Computed values

CuS₂ [Pnnm] by r2SCAN -> D_calc 4.32 g/cm^3, energy above the lowest-energy combination of other phases 2 meV per atom, E_coh per atom 3.46 eV per atom, DOS at the Fermi level 0.42 per eV per atom [measured: CuS2 (pyrite type, Pa-3): density = 4.24 g/cm³]
PbSnF₈ [P4/mmm] by r2SCAN+rVV10 -> magnetic moment 0.00 Bohr magnetons per atom